DFT results

r²SCAN+rVV10 predicts that the band of the bend of OH bonded to Si (one mode per cell) at the reacting site before the step O-H* + SiMe3(NMe2) → O-SiMe3* + HNMe2 on α-quartz SiO<sub>2</sub>(10-10) surface with 7.6 vicinal silanols/nm² (1.3 nm² cell) (remark: such values missed their lab check in r2SCAN+rVV10) has a vibrational frequency in the harmonic approximation of 986 cm⁻¹ and a harmonic wavenumber ν̃ of the deuterated analogue (D instead of H) of 770 cm⁻¹.